Relaxed structures from a DFT study of interstitial H near the interface of Al2O3 on Si(001)

They can include metastable forms and reference structures, such as a clean host or a free molecule. Learned potentials proposed many of the starting structures, and made any amorphous part.

A periodic cell (Al54H5O93Si104, charge +1), relaxed in r2SCAN:
256
Lattice="10.8885 0 0 0 10.8885 0 0.0498 0.3116 31.9149" pbc="T T T"
O 1.42 4.225 0.046
O 4.055 7.071 0.128
Si 8.365 2.561 0.507
Si 0.209 5.277 0.516
Si 5.132 5.881 0.536
Si 5.928 10.394 0.508
Si 7.701 8.76 0.604
Si 10.701 0.448 0.684
Si 2.539 3.175 0.694
Si 3.077 8.195 0.775
Si 6.833 1.337 1.797
Si 1.326 6.972 1.778
Si 6.8 6.968 1.836
Si 9.462 9.703 1.847
Si 9.539 4.15 1.864
Si 1.408 1.559 1.981
Si 4.088 4.328 1.97
Si 4.282 9.675 2.06
Si 5.496 2.833 3.141
Si 8.192 5.582 3.158
Si 10.886 8.331 3.161
Si 8.17 0.135 3.317
Si 2.802 0.162 3.264
Si 10.865 2.86 3.329
Si 2.696 5.674 3.285
Si 5.531 8.239 3.389
Si 6.835 4.212 4.537
Si 4.145 1.541 4.603
Si 1.361 4.263 4.627
Si 9.542 6.953 4.555
Si 1.383 9.668 4.559
Si 9.529 1.496 4.671
Si 4.081 6.948 4.682
Si 6.863 9.645 4.7
Si 5.472 5.55 5.95
Si 0.038 0.127 5.962
Si 5.474 0.157 5.991
Si 2.751 2.886 5.955
Si 8.17 2.888 5.977
Si 10.895 5.618 5.972
Si 2.725 8.334 5.983
Si 8.229 8.283 6.005
Si 1.391 1.505 7.32
Si 4.114 4.223 7.328
Si 9.542 4.244 7.334
Si 6.829 6.92 7.329
Si 1.38 6.965 7.346
Si 4.093 9.683 7.341
Si 9.586 9.665 7.342
Si 6.832 1.519 7.356
Si 2.735 0.145 8.702
Si 8.218 0.144 8.691
Si 0.017 2.863 8.682
Si 5.46 2.881 8.7
Si 2.762 5.591 8.683
Si 8.192 5.589 8.709
Si 0.038 8.325 8.714
Si 5.467 8.304 8.682
Si 4.103 1.508 10.037
Si 1.387 4.229 10.03
Si 6.85 9.665 10.037
Si 9.558 1.504 10.085
Si 6.834 4.227 10.067
Si 4.122 6.939 10.067
Si 9.55 6.979 10.051
Si 1.381 9.677 10.092
Si 5.506 0.175 11.365
Si 2.729 2.847 11.386
Si 8.164 2.854 11.44
Si 0.029 5.612 11.371
Si 5.523 5.609 11.442
Si 2.748 8.293 11.42
Si 8.196 8.319 11.438
Si 10.905 0.139 11.476
Si 4.148 4.174 12.693
Si 9.527 4.288 12.711
Si 4.169 9.684 12.675
Si 1.391 1.517 12.811
Si 6.818 1.479 12.838
Si 1.367 6.932 12.783
Si 6.891 6.963 12.857
Si 9.508 9.678 12.853
Si 2.81 5.518 14.009
Si 10.832 2.94 14.06
Si 5.516 8.42 14.105
Si 2.841 10.987 14.064
Si 5.436 2.859 14.167
Si 8.26 5.569 14.233
Si 10.864 8.273 14.172
Si 8.139 0.144 14.28
Si 4.136 6.971 15.263
Si 1.431 4.19 15.368
Si 1.421 9.673 15.374
Si 9.488 1.657 15.524
Si 6.812 4.193 15.539
Si 4.09 1.467 15.561
Si 9.586 6.937 15.694
Si 6.755 9.677 15.723
Si 0.448 0.605 16.423
Si 2.151 2.281 16.571
Si 2.661 8.138 16.621
Si 5.672 5.902 16.65
Si 0.511 5.803 16.767
Si 7.944 2.73 17.043
Si 7.96 8.094 17.036
Si 5.584 0.428 17.098
O 1.564 7.016 17.175
O 6.838 6.896 17.303
O 6.959 1.382 17.512
H 4.871 5.361 17.766
O 3.595 8.724 17.79
H 0.137 0.321 17.853
O 2.199 2.355 18.235
O 0.429 5.033 18.213
O 8.508 8.753 18.403
O 8.277 3.352 18.474
O 5.191 0.373 18.738
Al 1.081 3.628 19.248
Al 1.621 0.855 19.285
O 1.514 10.03 19.277
Al 7.027 0.894 19.407
Al 3.742 8.278 19.45
O 8.79 0.62 19.6
O 2.527 4.676 19.575
O 5.445 7.631 19.587
O 0.356 2.056 19.693
Al 1.182 6.053 19.744
O 5.455 4.697 19.826
O 7.939 5.627 19.853
Al 8.656 9.648 19.932
Al 6.277 6.173 20.009
O 2.265 7.478 20.005
Al 7.625 3.791 20.14
O 10.707 7.211 20.088
O 6.588 2.297 20.323
Al 0.871 8.784 20.35
O 6.915 10.179 20.33
Al 4.446 0.207 20.423
O 2.902 1.053 20.51
Al 9.835 1.613 20.628
Al 3.929 4.43 20.561
O 0.319 4.68 20.588
Al 9.134 6.648 20.692
O 4.292 9.4 20.71
O 10.185 9.638 20.805
Al 6.036 8.715 20.971
O 8.095 8.123 21.084
O 9.078 3.15 21.16
O 4.149 3.044 21.627
O 6.125 6.633 21.769
O 5.228 0.738 21.938
O 3.425 5.501 21.992
O 10.61 0.94 22.053
Al 2.838 1.904 22.06
Al 5.863 2.505 22.063
O 6.941 4.065 22.059
Al 10.44 4.452 22.138
O 1.395 9.215 22.109
O 9.096 5.71 22.228
O 1.55 3.109 22.398
Al 10.667 10.044 22.515
Al 4.67 6.476 22.733
O 6.232 9.141 22.74
O 7.378 1.675 22.915
Al 8.222 8.456 22.881
Al 6.68 10.936 22.913
Al 8.337 3.127 22.971
Al 2.188 4.654 22.965
O 0.732 5.611 23.057
Al 7.241 5.589 23.088
O 10.011 8.319 23.178
O 2.19 0.883 23.328
O 4 7.968 23.263
O 8.353 10.217 23.293
O 10.082 3.187 23.444
Al 2.443 8.767 23.404
Al 0.444 1.83 23.497
Al 10.918 7.002 23.937
O 5.304 2.742 23.97
O 5.507 5.59 23.976
O 7.679 7.16 23.956
O 7.968 4.365 24.313
Al 5.002 9.177 24.273
O 10.776 10.816 24.256
O 3.003 4.167 24.439
O 5.743 10.828 24.505
O 1.48 7.841 24.573
Al 4.774 4.225 24.693
O 3.208 9.743 24.745
Al 9.169 10.456 24.859
Al 2.151 0.443 25.074
Al 5.09 1.427 25.082
O 1.049 2.066 25.294
O 10.278 6.178 25.361
Al 8.892 5.083 25.591
Al 7.436 7.691 25.636
O 5.75 8.305 25.648
O 3.458 1.576 25.681
O 8.624 9.019 25.75
Al 2.339 3.156 25.829
O 8.574 0.554 26.247
Al 2.035 8.464 26.178
O 1.447 10.24 26.438
O 4.541 4.363 26.474
O 7.757 6.129 26.461
O 5.892 1.995 26.57
O 1.873 4.906 26.612
O 3.501 7.45 26.738
O 9.898 4.249 26.813
Al 0.304 5.783 26.909
Al 3.441 5.721 27.045
Al 7.369 1.363 27.203
O 0.835 7.554 27.199
Al 5.212 8.127 27.406
Al 8.273 9.762 27.399
O 2.787 2.901 27.699
Al 4.76 2.887 27.659
O 7.251 8.331 27.72
Al 0.421 10.895 27.72
Al 9.694 3.004 27.988
O 9.984 9.742 28.034
O 7.985 2.671 28.154
Al 7.637 6.631 28.182
O 10.637 1.543 28.341
O 5.674 6.564 28.263
O 7.074 10.912 28.301
O 4.66 9.442 28.355
Al 10.704 8.145 28.531
O 9.45 6.947 28.576
O 0.518 5.279 28.686
O 4.459 1.378 28.795
Al 1.919 4.239 28.768
O 3.345 5.3 28.828
Al 2.727 1.589 28.922
O 5.626 3.792 28.941
O 1.834 10.974 28.916
Al 5.44 10.758 29.096
O 7.977 5.249 29.288
Al 5.023 5.411 29.403
Al 7.308 3.658 29.502
Al 9.821 5.437 29.612
O 9.917 3.54 29.679
O 1.663 2.744 29.841
O 0.662 8.567 29.948
Al 10.885 2.117 30.17
Al 1.445 9.983 30.329
O 5.346 10.724 30.889
O 5.545 5.552 31.026
O 0.502 0.443 31.065
O 7.534 3.125 31.111
H 8.142 8.697 31.125
H 3.779 10.02 31.103
O 10.275 6.032 31.172
O 2.886 9.602 31.323
H 3.39 2.833 31.535
O 9.798 1.968 31.84

A periodic cell (Al54H5O93Si104, charge +1), relaxed in r2SCAN:
256
Lattice="10.8885 0 0 0 10.8885 0 0.0498 0.3116 31.9149" pbc="T T T"
O 1.41 4.232 0.052
O 4.045 7.103 0.105
Si 8.363 2.579 0.511
Si 0.21 5.299 0.526
Si 5.1 5.911 0.532
Si 7.711 8.753 0.63
Si 5.958 10.389 0.65
Si 10.698 0.455 0.677
Si 2.531 3.186 0.699
Si 3.045 8.258 0.693
Si 6.841 1.377 1.832
Si 1.351 6.988 1.775
Si 6.78 6.967 1.849
Si 9.535 4.166 1.868
Si 9.472 9.711 1.858
Si 1.405 1.561 1.979
Si 4.075 4.347 1.974
Si 4.25 9.645 2.09
Si 5.476 2.854 3.158
Si 8.184 5.588 3.167
Si 10.891 8.325 3.162
Si 8.171 0.134 3.332
Si 2.797 0.171 3.274
Si 10.86 2.864 3.328
Si 2.681 5.681 3.293
Si 5.526 8.237 3.413
Si 4.135 1.548 4.615
Si 6.83 4.221 4.55
Si 1.354 4.266 4.634
Si 9.537 6.961 4.56
Si 1.376 9.672 4.565
Si 9.528 1.504 4.679
Si 4.07 6.944 4.695
Si 6.857 9.648 4.714
Si 0.033 0.13 5.969
Si 5.467 0.164 6
Si 2.741 2.892 5.966
Si 8.164 2.893 5.985
Si 5.464 5.554 5.964
Si 10.887 5.621 5.976
Si 2.718 8.339 5.991
Si 8.226 8.287 6.016
Si 1.384 1.508 7.329
Si 4.106 4.226 7.339
Si 9.536 4.249 7.341
Si 6.823 6.925 7.339
Si 4.087 9.687 7.349
Si 6.827 1.524 7.364
Si 1.372 6.968 7.352
Si 9.582 9.669 7.352
Si 2.729 0.148 8.71
Si 8.212 0.148 8.699
Si 5.453 2.883 8.709
Si 10.898 2.867 8.69
Si 2.754 5.595 8.691
Si 8.185 5.592 8.717
Si 0.033 8.328 8.722
Si 5.46 8.308 8.69
Si 4.096 1.51 10.045
Si 1.38 4.232 10.037
Si 6.843 9.668 10.045
Si 9.551 1.508 10.093
Si 6.827 4.229 10.075
Si 4.115 6.942 10.074
Si 9.544 6.982 10.059
Si 1.375 9.68 10.1
Si 5.499 0.177 11.372
Si 2.722 2.849 11.393
Si 8.157 2.857 11.447
Si 0.022 5.615 11.378
Si 5.516 5.612 11.448
Si 2.741 8.295 11.427
Si 8.189 8.321 11.445
Si 10.898 0.141 11.482
Si 4.141 4.176 12.699
Si 9.52 4.29 12.718
Si 4.163 9.685 12.682
Si 1.385 1.519 12.817
Si 6.811 1.481 12.844
Si 1.361 6.934 12.79
Si 6.884 6.965 12.863
Si 9.501 9.68 12.86
Si 2.803 5.519 14.015
Si 10.825 2.942 14.066
Si 5.509 8.421 14.111
Si 2.834 10.989 14.07
Si 5.429 2.861 14.173
Si 8.253 5.571 14.239
Si 10.857 8.274 14.178
Si 8.132 0.145 14.286
Si 4.129 6.971 15.268
Si 1.425 4.191 15.373
Si 1.415 9.673 15.38
Si 9.481 1.658 15.53
Si 6.804 4.194 15.545
Si 4.084 1.468 15.566
Si 9.58 6.937 15.699
Si 6.749 9.677 15.727
Si 0.441 0.606 16.428
Si 2.145 2.282 16.576
Si 2.654 8.138 16.626
Si 5.665 5.902 16.656
Si 0.504 5.803 16.772
Si 7.937 2.73 17.047
Si 7.954 8.094 17.041
Si 5.577 0.427 17.102
O 1.557 7.016 17.182
O 6.832 6.897 17.309
O 6.952 1.382 17.516
H 4.864 5.364 17.773
O 3.588 8.725 17.795
H 0.132 0.324 17.859
O 2.193 2.354 18.24
O 0.425 5.032 18.218
O 8.502 8.752 18.407
O 8.269 3.35 18.479
O 5.185 0.372 18.742
Al 1.616 0.853 19.288
Al 1.077 3.625 19.252
O 1.51 10.028 19.282
Al 7.021 0.893 19.409
Al 3.735 8.278 19.454
O 8.784 0.619 19.604
O 2.522 4.673 19.58
O 5.437 7.63 19.591
O 0.351 2.054 19.701
Al 1.176 6.05 19.747
O 5.45 4.693 19.831
O 7.932 5.625 19.855
Al 8.65 9.648 19.935
Al 6.27 6.171 20.01
O 2.259 7.476 20.009
Al 7.615 3.788 20.143
O 10.701 7.208 20.091
O 6.581 2.293 20.328
O 6.909 10.178 20.334
Al 4.442 0.206 20.427
Al 0.865 8.781 20.352
O 2.898 1.052 20.513
Al 9.829 1.612 20.632
Al 3.923 4.427 20.566
O 0.315 4.677 20.593
Al 9.127 6.647 20.693
O 4.287 9.399 20.714
O 10.179 9.637 20.807
Al 6.03 8.714 20.974
O 8.089 8.121 21.085
O 9.07 3.148 21.163
O 4.145 3.042 21.635
O 6.119 6.63 21.771
O 5.221 0.735 21.944
O 3.418 5.497 21.998
O 10.6 0.939 22.061
Al 2.835 1.899 22.065
Al 5.858 2.502 22.068
O 6.933 4.061 22.063
Al 10.432 4.453 22.14
O 1.39 9.212 22.111
O 9.089 5.709 22.229
O 1.548 3.105 22.404
Al 10.663 10.041 22.517
Al 4.664 6.473 22.735
O 6.227 9.139 22.743
O 7.372 1.673 22.92
Al 8.217 8.453 22.881
Al 6.674 10.934 22.919
Al 8.331 3.125 22.974
Al 2.182 4.652 22.971
O 0.726 5.608 23.059
Al 7.235 5.585 23.088
O 10.006 8.316 23.179
O 2.182 0.879 23.33
O 3.994 7.966 23.263
O 8.349 10.216 23.294
O 10.077 3.189 23.445
Al 2.436 8.763 23.406
Al 0.441 1.835 23.496
Al 10.912 6.999 23.939
O 5.299 2.738 23.983
O 5.5 5.588 23.978
O 7.674 7.155 23.953
O 7.96 4.363 24.316
Al 4.994 9.174 24.273
O 10.778 10.805 24.262
O 2.996 4.165 24.448
O 5.734 10.825 24.51
O 1.474 7.836 24.575
Al 4.768 4.224 24.697
O 3.198 9.738 24.748
Al 9.168 10.448 24.858
Al 2.129 0.434 25.077
Al 5.073 1.42 25.088
O 1.037 2.066 25.294
O 10.271 6.174 25.362
Al 8.884 5.081 25.593
Al 7.43 7.685 25.631
O 5.744 8.298 25.644
O 3.441 1.566 25.683
O 8.62 9.01 25.743
Al 2.333 3.145 25.834
O 8.549 0.542 26.241
Al 2.027 8.461 26.181
O 1.442 10.234 26.45
O 4.54 4.364 26.48
O 7.749 6.128 26.463
O 5.869 1.978 26.589
O 1.864 4.89 26.627
O 3.495 7.442 26.737
O 9.892 4.249 26.814
Al 0.293 5.778 26.914
Al 3.432 5.715 27.048
Al 7.366 1.371 27.201
O 0.829 7.545 27.195
Al 5.204 8.112 27.396
Al 8.272 9.76 27.388
O 2.8 2.892 27.711
Al 4.752 2.898 27.671
O 7.243 8.337 27.72
Al 0.429 10.884 27.75
Al 9.692 3.005 27.991
O 9.971 9.743 28.02
O 7.978 2.679 28.148
Al 7.633 6.634 28.185
O 10.63 1.542 28.339
O 5.671 6.565 28.269
O 4.653 9.438 28.334
O 7.074 10.923 28.314
Al 10.694 8.149 28.523
O 9.444 6.946 28.57
O 0.509 5.276 28.691
O 4.459 1.377 28.835
Al 1.913 4.24 28.77
O 3.342 5.298 28.83
Al 2.718 1.589 28.945
O 1.834 10.977 28.932
O 5.624 3.795 28.951
Al 5.432 10.763 29.025
O 7.971 5.256 29.298
Al 5.017 5.415 29.413
Al 7.309 3.663 29.506
Al 9.817 5.442 29.62
O 9.903 3.539 29.684
O 1.651 2.753 29.843
O 0.643 8.595 29.926
Al 10.875 2.112 30.172
Al 1.47 9.976 30.371
O 5.308 10.671 30.921
O 0.465 0.457 31.048
O 5.534 5.559 31.036
O 7.521 3.114 31.114
H 8.099 8.734 31.127
H 4.383 10.3 31.054
O 10.269 6.041 31.179
O 2.824 9.662 31.398
H 3.384 2.851 31.536
O 9.786 1.983 31.857

A periodic cell (Al54H5O93Si104, charge -1), relaxed in r2SCAN:
256
Lattice="10.8885 0 0 0 10.8885 0 0.0498 0.3116 31.9149" pbc="T T T"
O 1.466 4.275 0.025
O 4.1 7.082 0.181
Si 6.124 10.407 0.428
Si 0.253 5.324 0.533
Si 8.392 2.587 0.572
Si 5.167 5.907 0.572
Si 7.815 8.734 0.632
Si 10.733 0.447 0.718
Si 2.582 3.21 0.686
Si 3.08 8.274 0.657
H 3.623 0.316 0.791
Si 4.191 9.999 1.715
Si 6.901 1.316 1.834
Si 1.422 6.987 1.806
Si 9.581 4.186 1.883
Si 6.816 7.005 1.879
Si 9.528 9.693 1.907
Si 1.475 1.567 1.966
Si 4.129 4.333 1.997
Si 5.522 2.809 3.15
Si 8.208 5.6 3.173
Si 0.066 8.312 3.196
Si 5.435 8.376 3.247
Si 2.808 0.151 3.306
Si 0.017 2.862 3.313
Si 2.73 5.669 3.315
Si 8.215 0.122 3.359
Si 6.856 4.207 4.54
Si 4.152 1.536 4.623
Si 1.39 4.257 4.64
Si 4.139 6.998 4.639
Si 9.566 6.959 4.571
Si 1.413 9.665 4.612
Si 9.574 1.501 4.681
Si 6.836 9.617 4.66
Si 5.485 5.57 5.93
Si 0.058 0.126 5.989
Si 5.495 0.149 5.987
Si 2.775 2.889 5.973
Si 8.196 2.886 5.979
Si 0.028 5.614 5.979
Si 2.764 8.32 5.993
Si 8.224 8.296 5.99
Si 1.417 1.502 7.336
Si 4.139 4.238 7.327
Si 9.563 4.241 7.341
Si 6.848 6.92 7.324
Si 4.119 9.681 7.348
Si 9.586 9.665 7.345
Si 6.85 1.514 7.354
Si 1.408 6.96 7.351
Si 2.759 0.139 8.712
Si 8.229 0.142 8.7
Si 0.035 2.859 8.691
Si 5.476 2.88 8.696
Si 2.782 5.588 8.693
Si 8.208 5.588 8.709
Si 0.053 8.325 8.708
Si 5.488 8.299 8.687
Si 4.123 1.508 10.043
Si 1.405 4.226 10.038
Si 6.863 9.661 10.047
Si 9.572 1.501 10.092
Si 6.849 4.224 10.067
Si 4.138 6.939 10.074
Si 9.568 6.978 10.051
Si 1.394 9.673 10.094
Si 5.519 0.171 11.374
Si 2.745 2.841 11.393
Si 8.177 2.852 11.444
Si 0.043 5.609 11.374
Si 5.536 5.604 11.446
Si 2.76 8.29 11.426
Si 8.211 8.314 11.443
Si 0.029 0.133 11.48
Si 4.161 4.171 12.701
Si 9.539 4.285 12.716
Si 4.179 9.682 12.682
Si 1.402 1.512 12.817
Si 6.83 1.476 12.844
Si 1.379 6.928 12.789
Si 6.903 6.958 12.861
Si 9.519 9.674 12.859
Si 2.819 5.512 14.016
Si 10.84 2.934 14.067
Si 5.524 8.413 14.11
Si 2.85 10.983 14.072
Si 5.446 2.853 14.175
Si 8.27 5.563 14.238
Si 10.874 8.268 14.177
Si 8.148 0.139 14.287
Si 4.144 6.965 15.271
Si 1.439 4.185 15.375
Si 1.43 9.667 15.382
Si 9.494 1.651 15.536
Si 6.822 4.186 15.547
Si 4.096 1.464 15.57
Si 9.591 6.935 15.698
Si 6.76 9.672 15.729
Si 0.457 0.6 16.428
Si 2.156 2.278 16.583
Si 2.666 8.13 16.628
Si 5.679 5.894 16.655
Si 0.513 5.798 16.767
Si 7.963 8.089 17.042
Si 5.582 0.42 17.107
Si 7.946 2.72 17.055
O 1.569 7.007 17.183
O 6.843 6.891 17.31
O 6.955 1.375 17.527
H 4.881 5.353 17.772
O 3.59 8.716 17.806
H 0.147 0.314 17.858
O 2.199 2.351 18.249
O 0.422 5.029 18.215
O 8.506 8.742 18.414
O 8.278 3.343 18.487
O 5.181 0.367 18.748
Al 1.607 0.848 19.29
Al 1.064 3.623 19.253
O 1.504 10.022 19.289
Al 7.013 0.88 19.421
Al 3.734 8.264 19.463
O 8.775 0.604 19.613
O 2.506 4.671 19.59
O 5.437 7.62 19.599
O 0.335 2.051 19.678
O 5.424 4.695 19.833
Al 1.164 6.045 19.753
O 7.923 5.614 19.867
Al 8.641 9.63 19.946
Al 6.26 6.158 20.03
O 2.252 7.469 20.013
O 10.694 7.202 20.099
Al 7.624 3.775 20.156
O 6.576 2.291 20.327
O 6.901 10.158 20.334
Al 0.861 8.777 20.364
Al 4.427 11.086 20.432
O 2.883 1.043 20.522
Al 9.828 1.6 20.632
Al 3.906 4.425 20.578
O 0.288 4.675 20.586
Al 9.125 6.628 20.713
O 4.281 9.389 20.72
O 10.172 9.622 20.808
Al 6.025 8.697 20.991
O 8.083 8.103 21.1
O 9.069 3.13 21.168
O 4.133 3.031 21.63
O 6.102 6.625 21.784
O 5.224 0.726 21.935
O 10.627 0.929 22.037
O 3.408 5.493 22.006
Al 2.809 1.908 22.069
Al 5.848 2.498 22.077
O 6.929 4.056 22.059
O 1.38 9.21 22.119
Al 10.446 4.429 22.155
O 9.09 5.683 22.238
O 1.522 3.117 22.378
Al 10.638 10.034 22.52
Al 4.653 6.463 22.759
O 6.222 9.134 22.756
O 7.367 1.668 22.912
Al 8.214 8.443 22.904
Al 6.671 10.928 22.91
Al 8.329 3.114 22.979
Al 2.177 4.641 22.985
O 0.723 5.601 23.072
Al 7.226 5.57 23.107
O 10.002 8.297 23.189
O 8.369 10.225 23.216
O 2.181 0.894 23.346
O 3.983 7.96 23.268
Al 2.432 8.772 23.419
Al 0.427 1.794 23.525
O 10.073 3.159 23.451
O 5.294 2.729 23.971
O 5.49 5.56 23.987
Al 10.909 6.987 23.967
O 7.656 7.141 23.962
O 10.745 10.829 24.238
O 7.959 4.341 24.312
Al 4.985 9.178 24.286
O 2.998 4.113 24.427
O 5.747 10.829 24.512
O 1.47 7.844 24.585
Al 4.753 4.201 24.722
O 3.218 9.766 24.72
Al 9.12 10.524 24.819
Al 2.167 0.451 25.104
Al 5.086 1.426 25.104
O 1.049 2.055 25.308
O 10.244 6.162 25.375
Al 8.873 5.05 25.605
O 5.698 8.269 25.646
O 3.458 1.58 25.721
Al 7.388 7.669 25.651
O 8.491 9.089 25.658
Al 2.311 3.175 25.876
O 8.573 0.694 26.124
Al 2.002 8.437 26.213
O 7.699 6.075 26.436
O 1.441 10.22 26.427
O 4.479 4.346 26.497
O 1.839 4.931 26.52
O 5.882 2.049 26.564
O 9.873 4.214 26.824
O 3.465 7.43 26.772
Al 0.275 5.742 26.941
Al 3.369 5.695 27.083
Al 7.374 1.403 27.151
O 0.805 7.524 27.195
Al 8.202 9.745 27.336
Al 5.173 8.093 27.418
Al 4.721 2.867 27.694
O 7.268 8.263 27.661
Al 0.398 10.861 27.732
O 2.721 2.905 27.761
O 9.915 9.722 27.872
Al 9.678 2.972 28.018
O 7.049 10.889 28.136
O 7.963 2.651 28.197
Al 7.612 6.561 28.166
O 5.655 6.538 28.276
O 4.697 9.434 28.349
O 10.6 1.503 28.355
O 9.452 6.838 28.47
Al 10.598 8.14 28.45
O 0.538 5.214 28.695
O 4.426 1.346 28.764
O 3.316 5.279 28.868
O 1.784 10.929 28.914
Al 2.696 1.526 28.964
O 5.599 3.778 28.969
Al 1.914 4.184 28.961
Al 5.476 10.757 29.091
O 7.965 5.22 29.306
Al 5.004 5.402 29.445
Al 7.28 3.634 29.558
Al 9.824 5.4 29.631
O 9.923 3.512 29.697
O 1.643 2.664 29.922
O 0.402 8.646 29.884
Al 10.846 2.059 30.218
Al 1.373 9.922 30.354
O 5.883 10.94 30.761
O 0.438 0.423 31.067
O 5.55 5.551 31.052
O 7.565 3.168 31.172
O 10.308 6.03 31.165
H 8.332 8.617 31.192
O 2.683 9.391 31.256
H 3.441 2.978 31.479
O 9.811 1.981 31.892
